Relaxed structures from a DFT study of the aqueous equilibrium [Ru(C2H8N2)2(H2O)2]³⁺ + C2H8N2 ⇌ [Ru(C2H8N2)3]³⁺ + 2 H2O; ligand, in any protonation state: ethylenediamine

They can include metastable forms and fragments. Learned potentials proposed many of the starting structures.

A dissolved species (6 C, 24 H, 6 N and 1 Ru atoms, charge +3, doublet), relaxed in B3LYP-D4 in a continuum of water:
37
pbc="F F F"
Ru 0.001 0.001 0
N -0.375 -0.597 2.001
C -1.786 -1.057 2.12
C -2.667 -0.141 1.295
N -2.118 -0.07 -0.088
H -0.221 0.202 2.627
H 0.258 -1.33 2.336
H -2.106 -1.068 3.172
H -1.833 -2.086 1.733
H -3.706 -0.499 1.284
H -2.657 0.878 1.709
H -2.536 0.722 -0.586
H -2.404 -0.904 -0.613
N 0.22 0.692 -1.99
C -0.175 2.127 -2.062
C 0.348 2.826 -0.822
N -0.142 2.082 0.373
H 1.18 0.58 -2.333
H -0.359 0.143 -2.635
H -1.274 2.173 -2.093
H 0.218 2.594 -2.976
H 1.448 2.804 -0.803
H 0.02 3.875 -0.788
H -1.103 2.367 0.589
H 0.408 2.349 1.197
N 0.299 -2.039 -0.488
C 1.742 -2.265 -0.782
C 2.557 -1.489 0.233
N 2.109 -0.067 0.202
H -0.002 -2.662 0.269
H -0.267 -2.31 -1.3
H 1.94 -1.895 -1.799
H 1.982 -3.337 -0.748
H 3.633 -1.562 0.02
H 2.376 -1.876 1.247
H 2.41 0.408 1.059
H 2.583 0.429 -0.56

A dissolved species (6 C, 26 H, 6 N, 1 O and 1 Ru atoms, charge +3, doublet), relaxed in B3LYP-D4 in a continuum of water:
40
pbc="F F F"
Ru 0.099 0.368 0.084
N -0.178 2.469 0.029
C -0.173 3.008 1.417
C 0.879 2.267 2.22
N 0.624 0.808 2.087
H 0.553 2.932 -0.521
H -1.058 2.713 -0.434
H -1.171 2.834 1.847
H 0.018 4.091 1.418
H 1.882 2.47 1.817
H 0.86 2.578 3.275
H -0.149 0.533 2.703
H 1.438 0.28 2.416
N -2.752 -2.23 0.183
C -1.548 -3.067 -0.079
C -0.383 -2.732 0.846
N 0.555 -1.726 0.279
H -3.445 -2.33 -0.568
H -3.212 -2.515 1.055
H -1.84 -4.116 0.055
H -1.264 -2.926 -1.131
H -0.741 -2.372 1.821
H 0.182 -3.659 1.026
H 0.878 -2.088 -0.624
H 1.394 -1.748 0.869
N -0.304 0.053 -1.981
C 0.826 0.596 -2.783
C 2.126 0.196 -2.109
N 2.074 0.627 -0.683
H -0.428 -0.942 -2.19
H -1.179 0.504 -2.263
H 0.791 0.224 -3.818
H 0.727 1.691 -2.806
H 2.246 -0.897 -2.128
H 2.99 0.644 -2.621
H 2.763 0.099 -0.137
H 2.376 1.604 -0.608
O -1.817 0.181 0.529
H -2.158 0.773 1.217
H -2.483 -1.192 0.29

A dissolved species (6 C, 24 H, 6 N and 1 Ru atoms, charge +3, doublet), relaxed in B3LYP-D4 in a continuum of water:
37
pbc="F F F"
Ru 0 0.001 -0.001
N 1.767 0.924 -0.73
C 2.744 -0.125 -1.133
C 1.994 -1.247 -1.824
N 0.877 -1.687 -0.942
H 1.532 1.503 -1.544
H 2.201 1.562 -0.056
H 3.518 0.294 -1.792
H 3.232 -0.495 -0.219
H 2.665 -2.087 -2.051
H 1.554 -0.891 -2.767
H 0.214 -2.253 -1.481
H 1.242 -2.316 -0.217
N -1.778 -0.996 0.59
C -2.88 -0.643 -0.347
C -2.324 -0.61 -1.757
N -1.129 0.28 -1.776
H -2.063 -0.787 1.552
H -1.621 -2.01 0.566
H -3.707 -1.363 -0.268
H -3.257 0.35 -0.06
H -1.996 -1.613 -2.065
H -3.082 -0.259 -2.471
H -1.434 1.26 -1.822
H -0.594 0.122 -2.636
N -0.719 1.732 0.987
C 0.098 1.984 2.207
C 0.37 0.649 2.873
N 0.981 -0.256 1.861
H -1.706 1.641 1.246
H -0.678 2.551 0.369
H -0.424 2.671 2.89
H 1.04 2.456 1.892
H 1.034 0.766 3.742
H -0.57 0.19 3.212
H 0.911 -1.229 2.18
H 1.987 -0.068 1.791

A dissolved species (6 C, 24 H, 6 N and 1 Ru atoms, charge +3, doublet), relaxed in B3LYP-D4 in a continuum of water:
37
pbc="F F F"
Ru 0 0 0.001
N 1.152 0.583 -1.685
C 2.344 -0.3 -1.81
C 1.931 -1.72 -1.477
N 1.241 -1.716 -0.157
H 1.449 1.564 -1.662
H 0.572 0.495 -2.527
H 2.768 -0.242 -2.823
H 3.102 0.058 -1.098
H 2.803 -2.39 -1.459
H 1.219 -2.099 -2.224
H 0.74 -2.6 -0.026
H 1.941 -1.686 0.593
N -1.465 -1.069 -1.104
C -2.224 -1.972 -0.195
C -2.466 -1.247 1.114
N -1.164 -0.733 1.621
H -1.078 -1.61 -1.883
H -2.11 -0.396 -1.533
H -1.613 -2.871 -0.03
H -3.174 -2.28 -0.655
H -3.129 -0.383 0.959
H -2.936 -1.913 1.852
H -0.651 -1.496 2.078
H -1.329 -0.038 2.356
N 1.347 1.13 1.194
C 0.965 2.569 1.158
C -0.546 2.669 1.206
N -1.114 1.805 0.134
H 2.328 1.026 0.917
H 1.299 0.789 2.16
H 1.35 2.994 0.219
H 1.423 3.115 1.996
H -0.876 3.711 1.083
H -0.926 2.297 2.17
H -1.057 2.296 -0.765
H -2.114 1.66 0.301

A dissolved species with 12 outer waters (6 C, 48 H, 6 N, 12 O and 1 Ru atoms, charge +3, doublet), relaxed in B3LYP-D4 in a continuum of water:
73
pbc="F F F"
Ru -0.729 0.144 0.007
N 0.807 0.729 -1.326
C 1.655 -0.442 -1.661
C 0.769 -1.664 -1.81
N -0.072 -1.784 -0.591
H 0.359 1.083 -2.187
H 1.414 1.491 -0.998
H 2.227 -0.26 -2.583
H 2.369 -0.589 -0.839
H 1.375 -2.572 -1.953
H 0.105 -1.557 -2.68
H -0.828 -2.454 -0.753
H 0.515 -2.192 0.154
N -2.339 -0.536 1.213
C -3.614 -0.398 0.464
C -3.374 -0.787 -0.982
N -2.227 0.003 -1.504
H -2.411 -0.044 2.108
H -2.188 -1.531 1.451
H -4.402 -1.024 0.909
H -3.935 0.653 0.526
H -3.106 -1.851 -1.053
H -4.276 -0.618 -1.589
H -2.542 0.948 -1.745
H -1.898 -0.402 -2.384
N -1.218 2.115 0.593
C -0.178 2.623 1.526
C 0.218 1.495 2.458
N 0.606 0.324 1.629
H -2.136 2.161 1.043
H -1.273 2.739 -0.233
H -0.546 3.496 2.086
H 0.686 2.94 0.926
H 1.048 1.797 3.116
H -0.633 1.203 3.092
H 0.572 -0.527 2.209
H 1.589 0.437 1.347
O -1.876 -3.336 1.941
H -2.561 -3.796 2.447
H -1.578 -3.978 1.244
O 1.378 4.842 -0.932
H 2.007 4.09 -0.818
H 1.821 5.456 -1.535
O 0.233 -2.188 3.22
H -0.565 -2.652 2.863
H 0.319 -2.467 4.143
O -1.025 -5.095 0.055
H -1.096 -4.781 -0.86
H -0.069 -5.29 0.186
O 3.526 0.948 1.341
H 3.976 1.259 2.14
H 3.883 0.038 1.165
O 3.033 2.663 -0.683
H 3.295 2.067 0.064
H 3.71 2.546 -1.365
O 1.972 -2.898 1.231
H 1.916 -3.865 1.073
H 1.448 -2.72 2.047
O -2.833 5.914 -2.163
H -3.406 6.09 -1.4
H -3.449 5.749 -2.895
O 4.326 -1.601 0.901
H 3.485 -2.117 1.014
H 4.599 -1.759 -0.015
O -1.039 3.831 -1.75
H -1.674 4.57 -1.889
H -0.177 4.249 -1.505
O 1.663 -5.603 0.597
H 1.787 -6.26 1.3
H 2.214 -5.917 -0.139
O -0.67 1.911 -3.631
H -0.134 2.266 -4.354
H -0.827 2.68 -3.025
